Simulation summary

In2GaAl3Sb6 [P3m1], neutral In vacancy (site 2 of 2), 36-atom cell, from the pure elements; PET-OMat-S (machine-learned potential); E_form 1.96 eV
TiPd [P4/mmm], Co substituting for Pd, 1 in 16; r²SCAN; a 2.823 Å; c-axis lattice parameter 3.804 Å; ⟨dNN⟩ (dopant site, 12-fold coordination) 2.726 Å; relative change in volume per atom -0.885 %
Sr2RuRhGe2 [P-4m2], neutral rhodium-on-germanium antisite defect, 24-atom cell, from the pure elements; r²SCAN; E_form 2.19 eV
SrCuMnSe3(110) slab [Cmcm], 11.2 Å film; HSE; magnetic moment per atom 0.67 μB per atom
Ti3MoCo2 [P4/mmm]; DFT-LDA; calculated bandgap 0.00 eV
AgP2VS6, antimony substituting for phosphorus in a sheet, 1 in 4; DFT-LDA (remark: not the ground state); net spin magnetisation per cell 4 Bohr magnetons; max. atomic spin moment ms 1.759 Bohr magnetons
Co3In7 [Im-3m]; PBEsol+DMFT; highest long-lived on-site d-electron moment in the paramagnetic (PM) phase 0.535 Bohr magnetons; largest instantaneous d-shell magnetic moment 1.460 Bohr magnetons
Mg3Ga2Al [Ibam], (010) surface, 14.2 Å film; GGA-PBEsol (remark: doubtful); WF 3.55 eV
PdNiCu2(10-10) slab [R-3m], 6.7 Å film; WC; WF 4.75 eV
ordered ZnTe0.5Se0.5 [Pmc2_1]; GGA-PBEsol; polycrystalline shear wave velocity 2.133 km s⁻¹; Debye temperature from elastic constants 242.5 K
Hg2OCl [C2/c], neutral oxygen-site vacancy, 32-atom cell, from the pure elements; r²SCAN; E_form 1.64 eV
IrGe2 [C2/m], neutral iridium-on-germanium antisite defect (5-fold site), 36-atom cell; HSE; density of states within about 0.4 eV of the Fermi energy 0.327 states/eV per atom
Ba3Au3Ag2(010) slab [Cmcm], 11.6 Å film; GGA-PBEsol; density of states within about 0.2 eV of the Fermi energy 0.483 states/eV per atom
Ti4SiC2S(11-20) slab [P-6m2], 6.2 Å film; r2SCAN+D3(BJ)-ATM; WF 3.28 eV
MoRu10Co [R-3], iridium substituting for cobalt, 1 in 4; r²SCAN; density of states within about 0.4 eV of the Fermi energy 1.053 states/eV per atom
TiCrAlC [P-6m2]; MACE-MPA-0 (machine-learned potential) (remark: without LO-TO splitting); highest phonon wavenumber at q = 0 (without LO–TO splitting) 578 cm-1
Zr3Ti3CoSe2 [P-62m]; WC; density of states within about 0.4 eV of the Fermi energy 0.828 states/eV per atom
CuGaAl(100) slab [P4/nmm], 10.2 Å film; GGA-PBEsol (remark: doubtful); density of states within about 0.2 eV of the Fermi energy 0.285 states/eV per atom
D019 WIr3, rhodium substituting for iridium, 1 in 18; DFT-LDA; density of states within about 0.4 eV of the Fermi energy 0.581 states/eV per atom
CrGaS3 [Cmc2_1]; rev-vdW-DF2; max. atomic spin moment ms 2.854 Bohr magnetons
CdHg2Se2Te(110) slab [Cmc2_1], 6.6 Å film; SOGGA (remark: doubtful: it includes the strain energy of another functional's geometry); γ_surf 0.22 J/m^2
Mg4Ag3 [I4/mmm], (100) surface, 8.3 Å film; HISS; WF 3.71 eV
LaYBi2 [R-3m]; GGA-PBEsol; volume per atom 32.7 A^3/atom
Ba4O3 [P-43m]; GGA-PBEsol; bulk modulus B0 35 GPa